DFT results

Crystal  Space group  System  Theory  Remark  Result
magnesium monoxide  #225  B_Mg-Ga_Mg pair  r2SCAN  B_Mg–Ga_Mg(-2) has rearranged away from the named sites  metastable ε(2-/-) − Ev 4.93 eV
indium orthovanadate  #63  Mg_In center  r2SCAN with HSE06 band edges  -  ZPL (e⁻ capture at q = 0) 3.80 eV; E_rel (e⁻ capture at q = 0) 0.81 eV; average vibrational quantum for electron capture by a centre of charge 0 69 meV; lower bound on the Huang–Rhys factor S for electron capture in charge state 0 11.7; classical ΔEb for nonradiative electron capture at charge 0 2.75 eV; PL peak position for radiative electron capture by the 0 charge state 2.99 eV
MgMo3S4  #2  -  r2SCAN  -  V/N 18 Å³ per atom
Pb5Ti5O14  #1  Cl_O center, 1a site at (0.42, 0.78, 0.89)  r2SCAN with HSE06 band edges  further charges may be stable  ZPL for capture of a valence-band hole (initial charge state 0) 1.03 eV; lattice relaxation energy for hole capture by the 0 charge state 0.39 eV; average vibrational quantum for hole capture by a center of charge 0 63 meV; lower bound on the Huang–Rhys factor S for hole capture in charge state 0 6.2; classical energy barrier for hole capture by multiphonon emission at charge 0 0.27 eV; emission peak energy for radiative hole capture in charge state 0 0.65 eV
Sr5In2Bi6  #55  (120) slab, a half layer of Sr termination above SrBi  r2SCAN+rVV10  -  mean in-plane tensile surface stress 0.3 N/m
Ga2TeS2  #9  Te_S center, 4a site at (0.03, 0.41, 0.11)  r2SCAN+rVV10 with HSE06 band edges  -  ε(0/+) − Ev 0.02 eV; Ec − ε(0/+) 2.51 eV; ε(2-/0) − Ev 2.49 eV; Ec − ε(2-/0) 0.03 eV
HfSnS3  #62  Sn_Hf center  HSE06  -  ε(-/0) − Ev 1.41 eV; Ec − ε(-/0) 0.26 eV; ε(2-/-) − Ev 1.43 eV; Ec − ε(2-/-) 0.24 eV
α-aluminum(III) oxide  -  La_Al-Mg_Al pair  r2SCAN  the host may rearrange around La_Al–Mg_Al(+1)  ε(+/2+) − Ev -0.36 eV; ε(0/+) − Ev 0.13 eV
La3Rh4Ga2Si2  #71  (001) slab, Ga termination above Rh  r2SCAN  -  work function Φ 3.9 eV
YBi(PO4)2  #119  O_i center, in the growth environment that most promotes this defect  r2SCAN with HSE06 band edges  -  defect formation energy of the +2 charge state for EF at the valence band edge 3.05 eV; defect formation energy of the +1 charge state for EF at the valence band edge 2.43 eV; defect formation energy of the 0 charge state for EF at the valence band edge 3.28 eV; defect formation energy of the -1 charge state for EF at the valence band edge 6.18 eV; defect formation energy of the -2 charge state for EF at the valence band edge 8.66 eV
montroydite (mercury monoxide)  -  (010) slab, HgO termination above HgO, from the bulk band edges  r2SCAN+rVV10  -  conduction band minimum below the vacuum level 4.3 eV
Hf4AlSi4  #12  (001) slab, HfSi termination above HfSi and HfSi  r2SCAN  -  work function Φ 3.8 eV
Ti6Ni7Al16  #225  (100) slab, 4 Al termination above Ti  r2SCAN  -  work function Φ 4.3 eV
ordered CuInSe0.5S1.5  #5  F_Se center, in the growth environment that most promotes this defect  r2SCAN with HSE06 band edges  further charges may be stable  defect formation energy of the +1 charge state for EF at the valence band edge 0.35 eV; defect formation energy of the -1 charge state for EF at the valence band edge 2.42 eV
ordered Hg0.5Cd0.25Zn0.25S  #121  Al_Zn center, in the growth environment that most promotes this defect  r2SCAN with HSE06 band edges  -  defect formation energy of the +1 charge state for EF at the valence band edge -1.22 eV; defect formation energy of the 0 charge state for EF at the valence band edge 0.14 eV
Fr2ZrW3O12  C2  Fr vacancy, in the growth that favours it most  r2SCAN with HSE06 band edges  -  defect formation energy of the +2 charge state for EF at the valence band edge 0.02 eV; defect formation energy of the -1 charge state for EF at the valence band edge 3.09 eV
MgCd4Te5  I-4m2  Li on Mg's site  r2SCAN+rVV10 with HSE06 band edges  -  ε(-/0) − Ev 0.07 eV; Ec − ε(-/0) 1.79 eV
Si2BAs  I-42d  As migration by the vacancy mechanism, path: the easiest  HSE06 on a learned potential's paths  -  activation energy for migration 2.84 eV
Tl2PuBrCl4  #166  -  r2SCAN+rVV10  -  V/N 31 Å³ per atom
trigonal Se  P3121  Cl on Se's site  r2SCAN+rVV10 with HSE06 band edges  -  number of unpaired spins in charge state +1 0.00; number of unpaired spins in charge state 0 1; number of unpaired spins in charge state -1 0.00
Ca2SiSe4  Pnma  interstitial H  r2SCAN+rVV10 with HSE06 band edges  -  ZPL (e⁻ capture at q = 0) 2.07 eV; E_rel (e⁻ capture at q = 0) 0.61 eV; average vibrational quantum for electron capture by a centre of charge 0 38 meV; classical ΔEb for nonradiative electron capture at charge 0 0.87 eV; PL peak position for radiative electron capture by the 0 charge state 1.46 eV; PL band width W(300 K) for electron capture by the 0 state 0.45 eV
K2CdPb  Cmcm  (100) surface, ending in K over CdPb  r2SCAN  -  mean in-plane tensile surface stress 0.4 N/m
ordered Mg0.8Cd0.2S  #119  (001) slab, a half layer of Cd termination above S, from the bulk band edges  r2SCAN  -  conduction band minimum below the vacuum level 3.0 eV
C15 NbCo2  -  (110) slab, a half layer of Co termination above NbCo  r2SCAN  -  surface energy σ 2.8 J/m^2